r2SCAN on PBEsol geometries predicts that randomly placed interstitial O atoms in SiTi [Pnma] (6.2 defects per 100 lattice sites) has an approximate relative contribution of titanium to the PDOS at E_F of 93 %, an approximate relative contribution of silicon to the PDOS at E_F of 5 % and an approximate relative contribution of oxygen to the PDOS at E_F of 2 %.